DFT results

Compound  Symmetry  System  Theory  Remark  Result
HoKCs₂Cl₆  Fm3̄m  -  HSE06  -  maximum local spin moment 3.934 μB
MoWSe₄  P6̄m2  -  rev-vdW-DF2  -  average volume per atom 20.6 A^3/atom
Ga4Se3S  -  sheet, +0.5% biaxial strain in its plane  SCAN  -  VBM depth below vacuum 6.18 eV
InScYN₃  C2/m  at 12 GPa  PBEsol  -  average volume per atom 12.0 A^3/atom
Mo3Al  Fm-3m  on the lattice of Cu3Al  LAK  -  mean density of states in a window of roughly ±0.2 eV centred on E_F 0.604 states/eV per atom; mean Fermi speed 5.915 10⁵ m/s
Ti₂YKO₆  Amm2  -  r²SCAN  doubtful  electron band mass 1.12 mₑ
Zn₂SrGe₂  I4/mmm  -  SevenNet-0 (machine-learned potential)  -  average volume per atom 21.1 A^3/atom
PdFeB₂  Amm2  -  r²SCAN  -  mean density of states in a window of roughly ±0.2 eV centred on E_F 0.380 states/eV per atom; mean Fermi speed 3.603 10⁵ m/s; spin polarization ratio near the Fermi energy -37.32 %; maximum local spin moment 2.006 μB